DFT results

formula, space group, case, functional, remark, result
purple plague (AuAl2), Fm-3m, -, PBEsol + spin-orbit coupling, -, highest phonon energy ħω_max 40 meV
SrAg2S2, P-3m1, -, r2SCAN + spin-orbit coupling, -, "S (undoped, 900 K) -466 μV/K"
NaHF2, "Pnnm, no. 58", 300 K, r²SCAN, -, phonon frequency at 50% of cumulative κ_lat (grain size 100 nm) 88 cm⁻¹; phonon frequency at 90% of cumulative κ_lat (grain size 100 nm) 175 cm⁻¹
TlBS3, "P21/c, no. 14", -, r²SCAN, -, highest phonon frequency ω_max 750 cm⁻¹; highest LO phonon frequency at Γ 749 cm⁻¹; average phonon wavenumber 289 cm⁻¹; Debye characteristic temperature from the first moment of the phonon spectrum 554 K; maximum phonon gap width Δω_max 99 cm⁻¹; ZPVE 53.7 meV atom⁻¹
KAlTe2, "I4/mcm, no. 140", 600 K, r2SCAN+rVV10, -, 50% thermal conductivity accumulation frequency 46 cm⁻¹; 90% thermal conductivity accumulation frequency 295 cm⁻¹
GaAlSb2, I-42d, -, r²SCAN, signs depend on the cell's orientation, second-order nonlinear coefficient d14 137 pm/V
As2SeS2, P21/c, -, r2SCAN+rVV10 and r2SCAN, -, wavenumber of the most intense infrared band 291 cm⁻¹; absolute infrared intensity of the most intense band 515 km/mol; total infrared absorption intensity 1195 km/mol; maximum polar LO phonon wavenumber 374 cm⁻¹
CaIn5O8, "F-43m, no. 216", -, r²SCAN, -, resistivity temperature coefficient α at 300 K 0.38 % per K; resistivity ρ at T = 77 K 21 μΩ-cm; 300 K resistivity of a 8 nm line along the most conductive of the three axes 190 μΩ-cm; 300 K current-weighted mean free path of conduction electrons 3.1 nm; Drude lifetime τD at T = 300 K 4.3 fs; electronic heat conductivity λe at 300 K by the Wiedemann–Franz–Lorenz law 4.5 W/(m·K)
C10H6CoN6NaO8, "P-1, no. 2", -, r2SCAN+rVV10, without LO-TO splitting, top zone-centre optical mode 3192 cm⁻¹
CaAuScSe3, "P21/m, no. 11", hole-type charge carriers, r2SCAN + spin-orbit coupling, "The undoped crystal's own electrons and holes change the coefficient by 10 μV/K or more up to 10¹⁹ per cm³ at 300 K, up to 10²⁰ at 600 K and up to 10²⁰ at 900 K, and the second set's often at heavier doping and lower temperature too. Those values hang on the gap, and on giving electrons and holes the same relaxation time. r2SCAN usually makes a gap too narrow. HSE06 gives these bands a gap of 0.18 eV", (PF/τ)_max (300 K) 5.7 ×10¹⁰ W/(m K² s); (PF/τ)_max (600 K) 7.9 ×10¹⁰ W/(m K² s); (PF/τ)_max (900 K) 7.7 ×10¹⁰ W/(m K² s)
AsPS3, "Ima2, no. 46", -, r2SCAN+rVV10, -, P–S nearest-neighbor distance 1.94 Å; As–S nearest-neighbor distance 2.27 Å
Rb2Cu(H2P2O7)2·2H2O, P-1, -, r²SCAN, -, calculated min. direct gap 1.48 eV